Task: estimate the r2SCAN meta-GGA result for Au1 Ca2 Fe1 N1 (P4/mmm, #123).
Answer: Fe 3d orbital occupancy per atom 6.6, occupied Fe 3d band centre relative to EF -2.71 eV, Au 5d orbital occupancy per atom 9.8, occupied Au 5d band centre relative to EF -4.79 eV, N 2p orbital occupancy per atom 4.6 and occupied N 2p band centre relative to EF -4.05 eV

Q: What does r2SCAN meta-GGA give for Ba1 Cs1 F6 Zn1 (Imma, #74)?
A: The F 2p orbital occupancy per atom is 5.7 and the normalized first moment of the occupied F 2p projected density of states about the VBM is -1.53 eV.

Q: What does r2SCAN meta-GGA give for K1 O6 Sb1 Ti2 (C2/c, #15)?
A: The Sb 5p orbital occupancy per atom is 1.5, the normalized first moment of the occupied Sb 5p projected density of states about the VBM is -3.40 eV, the O 2p orbital occupancy per atom is 4.9 and the normalized first moment of the occupied O 2p projected density of states about the VBM is -2.58 eV.

Task: estimate the r2SCAN meta-GGA result for F4 Sr1 Zn1 (P2₁/c, #14).
Answer: Zn 3d orbital occupancy per atom 10, normalized first moment of the occupied Zn 3d projected density of states about the VBM -2.91 eV, F 2p orbital occupancy per atom 5.8 and normalized first moment of the occupied F 2p projected density of states about the VBM -2.42 eV

Task: estimate the r2SCAN+rVV10 result for Cu1 Fr1 S1 (Cmcm, #63).
Answer: Cu 3d orbital occupancy per atom 9.7, normalized first moment of the occupied Cu 3d projected density of states about the VBM -2.16 eV, S 3p orbital occupancy per atom 5.1 and normalized first moment of the occupied S 3p projected density of states about the VBM -2.73 eV

Q: What does r2SCAN meta-GGA give for Au1 K1 N4 O12 (P2₁/c, #14)?
A: The K 3p orbital occupancy per atom is 6.0, the normalized first moment of the occupied K 3p projected density of states about the VBM is -10.85 eV, the Au 5d orbital occupancy per atom is 8.9, the normalized first moment of the occupied Au 5d projected density of states about the VBM is -3.26 eV, the N 2p orbital occupancy per atom is 1.8 and the normalized first moment of the occupied N 2p projected density of states about the VBM is -7.64 eV.

Q: What does r2SCAN+rVV10 give for C₅H₁₀N₂O₇P₂ (P1̄, #2)?
A: The C 2p orbital occupancy per atom is 2.8, the normalized first moment of the occupied C 2p projected density of states about the VBM is -5.15 eV, the H 1s orbital occupancy per atom is 0.5, the normalized first moment of the occupied H 1s projected density of states about the VBM is -6.85 eV, the P 3p orbital occupancy per atom is 1.4 and the normalized first moment of the occupied P 3p projected density of states about the VBM is -5.72 eV.

Task: estimate the r2SCAN meta-GGA result for C2 Ga2 Mn1 Ti3 (P3m1, #156).
Answer: Ti 3d orbital occupancy per atom 2.8, occupied Ti 3d band centre relative to EF -2.40 eV, Mn 3d orbital occupancy per atom 5.6, occupied Mn 3d band centre relative to EF -3.00 eV, Ga 4s orbital occupancy per atom 1.2 and occupied Ga 4s band centre relative to EF -6.08 eV

Task: estimate the r2SCAN+rVV10 result for Pd2IrTe6 (P-31m).
Answer: Pd 4d orbital occupancy per atom 9.1, occupied Pd 4d band centre relative to EF -3.76 eV, Ir 5d orbital occupancy per atom 8.1, occupied Ir 5d band centre relative to EF -2.98 eV, Te 5s orbital occupancy per atom 1.9 and occupied Te 5s band centre relative to EF -11.66 eV

Task: estimate the r2SCAN meta-GGA result for Ag8 Rh1 (I4/mmm, #139).
Answer: Rh 4d orbital occupancy per atom 8.7, occupied Rh 4d band centre relative to EF -1.12 eV, Ag 4d orbital occupancy per atom 9.9 and occupied Ag 4d band centre relative to EF -4.58 eV

Task: estimate the r2SCAN meta-GGA result for thallium periodate (I4₁/a, #88).
Answer: Tl 6s orbital occupancy per atom 1.9, normalized first moment of the occupied Tl 6s projected density of states about the VBM -1.82 eV, Tl 6p orbital occupancy per atom 0.5, normalized first moment of the occupied Tl 6p projected density of states about the VBM -3.31 eV, I 5p orbital occupancy per atom 1.6 and normalized first moment of the occupied I 5p projected density of states about the VBM -5.56 eV

Task: estimate the r2SCAN meta-GGA result for Au6 Rh1 Sr12 (R3̄, #148).
Answer: Rh 4d orbital occupancy per atom 9.2, occupied Rh 4d band centre relative to EF -1.83 eV, Au 5d orbital occupancy per atom 9.9 and occupied Au 5d band centre relative to EF -4.82 eV